Crystal & Space group & System & Theory & Result & observed \\
\hline
γ-TiAl & P4/mmm & - & vdW-DF-cx & resistivity times mean free path, ρλ (in the basal plane) 8.083 10⁻¹⁶ Ω m²; resistivity times mean free path, ρλ (along c) 10.30 10⁻¹⁶ Ω m² & - \\
NbTaN2 & P-3m1 & on the lattice of HfTaN2 & r²SCAN & resistivity times mean free path, ρλ (in the basal plane) 14.90 10⁻¹⁶ Ω m²; resistivity times mean free path, ρλ (along c) 21.36 10⁻¹⁶ Ω m² & - \\
TaHf2C3 & P-3m1 & - & GGA-PBEsol & resistivity times mean free path, ρλ (in the basal plane) 13.36 10⁻¹⁶ Ω m²; resistivity times mean free path, ρλ (along c) 13.21 10⁻¹⁶ Ω m²; Poisson's ratio (Hill average) 0.196; longitudinal speed of sound in a polycrystal 6.467 km/s; transverse speed of sound in a polycrystal 3.975 km/s; elastic Debye temperature 574.6 K & - \\
bcc tungsten & - & biaxial ε$_{∥}$ = -2%, (111) plane & GGA-PBEsol & resistivity times mean free path, ρλ (in the basal plane) 7.458 10⁻¹⁶ Ω m²; resistivity times mean free path, ρλ (along c) 7.489 10⁻¹⁶ Ω m²; energy relative to the unstrained cell 22.00 meV/atom; mean in-plane stress, positive in tension -11.46 GPa & - \\
tantalum mononitride (TaN) & P6$_{3}$mc & - & GGA-PBEsol & resistivity times mean free path, ρλ (in the basal plane) 32.56 10⁻¹⁶ Ω m²; resistivity times mean free path, ρλ (along c) 35.37 10⁻¹⁶ Ω m²; energy relative to the WC type structure 449.5 meV/atom & - \\
α-calcium & - & biaxial ε$_{∥}$ = -1.5%, (001) plane & r²SCAN & resistivity times mean free path, ρλ (in the basal plane) 12.65 10⁻¹⁶ Ω m²; resistivity times mean free path, ρλ (along c) 13.12 10⁻¹⁶ Ω m²; energy relative to the unstrained cell 1.100 meV/atom; mean in-plane stress, positive in tension -0.297 GPa & - \\
γ′-TaCo$_{3}$ & - & +2% uniaxial deformation along [001], cell otherwise fixed & GGA-PBEsol & resistivity times mean free path, ρλ (in the basal plane) 9.594 10⁻¹⁶ Ω m²; resistivity times mean free path, ρλ (along c) 9.435 10⁻¹⁶ Ω m²; energy relative to the unstrained cell 5.836 meV/atom; uniaxial stress, positive in tension 7.838 GPa & - \\
fcc platinum & - & biaxial ε$_{∥}$ = +1.5%, (001) plane & GGA-PBEsol & resistivity times mean free path, ρλ (in the basal plane) 3.540 10⁻¹⁶ Ω m²; resistivity times mean free path, ρλ (along c) 3.443 10⁻¹⁶ Ω m²; energy relative to the unstrained cell 4.074 meV/atom; mean in-plane stress, positive in tension 3.013 GPa & - \\
ε-ZrH2 & I4/mmm & - & LDA & resistivity times mean free path, ρλ (in the basal plane) 20.25 10⁻¹⁶ Ω m²; resistivity times mean free path, ρλ (along c) 18.37 10⁻¹⁶ Ω m² & - \\
face-centered cubic aluminum & - & biaxial ε$_{∥}$ = -0.75%, (001) plane & PBE+D4 & resistivity times mean free path, ρλ (in the basal plane) 5.028 10⁻¹⁶ Ω m²; resistivity times mean free path, ρλ (along c) 4.987 10⁻¹⁶ Ω m² & - \\
AgSn$_{3}$ & P-3m1 & - & GGA-PBEsol & resistivity times mean free path, ρλ (in the basal plane) 7.684 10⁻¹⁶ Ω m²; resistivity times mean free path, ρλ (along c) 12.70 10⁻¹⁶ Ω m² & - \\
D03 Cu$_{3}$Al & - & biaxial ε$_{∥}$ = +2.4%, (001) plane & GGA-PBEsol & resistivity times mean free path, ρλ (in the basal plane) 7.083 10⁻¹⁶ Ω m²; resistivity times mean free path, ρλ (along c) 7.167 10⁻¹⁶ Ω m²; energy relative to the unstrained cell 0.868 meV/atom; mean in-plane stress, positive in tension 0.849 GPa & - \\
AgCuAl$_{3}$ & P3m1 & - & GGA-PBEsol & resistivity times mean free path, ρλ (in the basal plane) 12.65 10⁻¹⁶ Ω m²; resistivity times mean free path, ρλ (along c) 13.75 10⁻¹⁶ Ω m²; Poisson's ratio (Hill average) 0.367; longitudinal speed of sound in a polycrystal 5.176 km/s; transverse speed of sound in a polycrystal 2.371 km/s; elastic Debye temperature 315.8 K & - \\
ZrTaAl$_{2}$ & P4/mmm & - & r²SCAN & resistivity times mean free path, ρλ (in the basal plane) 11.34 10⁻¹⁶ Ω m²; resistivity times mean free path, ρλ (along c) 12.87 10⁻¹⁶ Ω m²; Poisson's ratio (Hill average) 0.279; longitudinal speed of sound in a polycrystal 5.486 km/s; transverse speed of sound in a polycrystal 3.039 km/s; elastic Debye temperature 386.4 K & - \\
molybdenum monoboride (MoB) & P-6m2 & keeping the MoC lattice & r²SCAN & resistivity times mean free path, ρλ (in the basal plane) 6.092 10⁻¹⁶ Ω m²; resistivity times mean free path, ρλ (along c) 3.699 10⁻¹⁶ Ω m² & - \\
MoP & P-6m2 & - & LDA (VWN) & resistivity times mean free path, ρλ (in the basal plane) 12.31 10⁻¹⁶ Ω m²; resistivity times mean free path, ρλ (along c) 8.844 10⁻¹⁶ Ω m² & - \\
WSiC2 & P3m1 & - & r²SCAN & resistivity times mean free path, ρλ (in the basal plane) 16.68 10⁻¹⁶ Ω m²; resistivity times mean free path, ρλ (along c) 19.29 10⁻¹⁶ Ω m² & - \\
WSi & P-6m2 & - & r²SCAN & resistivity times mean free path, ρλ (in the basal plane) 21.12 10⁻¹⁶ Ω m²; resistivity times mean free path, ρλ (along c) 13.90 10⁻¹⁶ Ω m² & - \\
δ-titanium dihydride & - & biaxial ε$_{∥}$ = -1.5%, (001) plane & LDA & resistivity times mean free path, ρλ (in the basal plane) 12.39 10⁻¹⁶ Ω m²; resistivity times mean free path, ρλ (along c) 13.59 10⁻¹⁶ Ω m²; energy relative to the unstrained cell -1.188 meV/atom; mean in-plane stress, positive in tension 0.917 GPa & - \\
rock-salt ScS & Fm-3m & +2% biaxial strain in the (111) plane & r²SCAN & resistivity times mean free path, ρλ (in the basal plane) 9.038 10⁻¹⁶ Ω m²; resistivity times mean free path, ρλ (along c) 9.004 10⁻¹⁶ Ω m²; energy relative to the unstrained cell 7.128 meV/atom; mean in-plane stress, positive in tension 3.088 GPa & - \\
omega-hafnium & - & - & GGA-PBEsol & resistivity times mean free path, ρλ (in the basal plane) 12.71 10⁻¹⁶ Ω m²; Poisson's ratio (Hill average) 0.266; longitudinal speed of sound in a polycrystal 3.801 km/s; transverse speed of sound in a polycrystal 2.147 km/s; elastic Debye temperature 256.2 K & Hf (P63/mmc): longitudinal speed of sound 3.86 km/s (ultrasonic); Hf (hcp, P63/mmc): Poisson's ratio 0.26 (298 K), transverse speed of sound 2000 m/s, or 2 km/s; Hf (hex, P63/mmc): Debye temperature 252 K \\
hcp Ag & P63/mmc & +1% biaxial strain in the (0001) plane & r²SCAN & resistivity times mean free path, ρλ (in the basal plane) 8.404 10⁻¹⁶ Ω m²; resistivity times mean free path, ρλ (along c) 8.763 10⁻¹⁶ Ω m²; mean in-plane stress, positive in tension 1.651 GPa & - \\
white tin (tin) & - & (001) plane strained biaxially by -2.4%, remaining dimensions unchanged & r²SCAN & resistivity times mean free path, ρλ (in the basal plane) 8.304 10⁻¹⁶ Ω m²; resistivity times mean free path, ρλ (along c) 9.218 10⁻¹⁶ Ω m² & - \\
WTa2CN2 & No. 156 & - & GGA-PBEsol & resistivity times mean free path, ρλ (in the basal plane) 52.37 10⁻¹⁶ Ω m²; resistivity times mean free path, ρλ (along c) 118.7 10⁻¹⁶ Ω m²; Poisson's ratio (Hill average) 0.219; longitudinal speed of sound in a polycrystal 6.825 km/s; transverse speed of sound in a polycrystal 4.093 km/s; elastic Debye temperature 614.7 K & - \\